Calculations on Li2CoAgH6 [P-3m1] with r²SCAN yield an energy above the ground-state hull of 60 meV atom⁻¹, a cohesive energy Ec of 2.68 eV/atom and a theoretical density of 3.33 g/cc.
With r²SCAN+U+rVV10 shifted to the HSE06 gap, we obtain for UTiCl₆ [C2/m] a principal refractive index at 589 nm (axis inclined 53° to c) of 0.80, a n (E ∥ b, λ = 589 nm) of 1.88 and a refractive index for 589 nm light polarised at an angle of 35° to the a-axis of 2.10.
Calculations on Ba₂Pd₅Au₅ [Pmmm] with r²SCAN yield an absorption cross section per particle volume (C_abs/V) for a small sphere immersed in water, 400 to 700 nm of 16 μm²/μm³ and an absorption cross section per particle volume (C_abs/V) for a small sphere immersed in water, 700 to 1350 nm of 4.2 μm²/μm³.
Calculations on RuRhPt [I4mm] with r²SCAN yield a 4d orbital population per Ru atom (occupied states) of 7.1, a ruthenium 4d band centre (filled states only, Fermi level at zero) of -3.27 eV, a 4d orbital population per Rh atom (occupied states) of 8.1, a rhodium 4d band centre (filled states only, Fermi level at zero) of -3.23 eV, a 5d orbital population per Pt atom (occupied states) of 8.8 and a platinum 5d band centre (filled states only, Fermi level at zero) of -3.96 eV.
Calculations on Hf₂Al [P6₃/mmc] with r²SCAN yield an absorption cross section per particle volume (C_abs/V) for a small sphere immersed in water, 400 to 700 nm of 12 μm²/μm³ and an absorption cross section per particle volume (C_abs/V) for a small sphere immersed in water, 700 to 1350 nm of 4.8 μm²/μm³.
Calculations on TiIr₃Zn₂ [Cmmm] with r²SCAN yield a real part of the dielectric constant at a wavelength of 633 nm of 12 and an ε2 at 633 nm of 22.
Calculations on GaAl₂ [Pnma] with r²SCAN yield a Fermi-level DOS projected onto Ga 4s orbitals (per eV per Ga atom) of 0.13, a Fermi-level DOS projected onto Ga 4p orbitals (per eV per Ga atom) of 0.27 and a Fermi-level DOS projected onto Al 3p orbitals (per eV per Al atom) of 0.24.
Calculations on Sc₄MgPtCu₂ [R-3m] with r²SCAN yield a L* of 76, an a* (CIELAB colour) of -3, a b* of 10 and a chroma in the CIE L*a*b* colour space of 10.
Calculations on Pt₅Cu₄Al [P4/mmm] with r²SCAN yield an E_f of -0.37 eV/atom.
With r²SCAN+rVV10 shifted to the HSE06 gap, we obtain for C₁₁H₂₀N₂O [P2₁] a long-wavelength refractive index of 1.63, an electronic dielectric constant of 2.64, a RI at 589 nm of 1.64, a birefringence in the long-wavelength limit of 0.057, a double refraction for 589 nm light of 0.061 and an Abbe number Vd of 58.
With r²SCAN with spin–orbit coupling, we obtain for Tl₃PO₃S [P6₃] an energy separation of the spin-split valence bands of 29 meV, a spin-splitting energy ΔE (CB) of 7 meV and a spin-splitting strength α in the conduction band of 0.19 eV Å.
Calculations on Sr₂Rh₃Ir₂B₄ [Fmmm] with r²SCAN yield an average Bader volume of Sr of 16.4 Å3, an average Bader volume of Rh of 17.3 Å3, an average Bader volume of Ir of 19.0 Å3 and an average Bader volume of B of 8.8 Å3.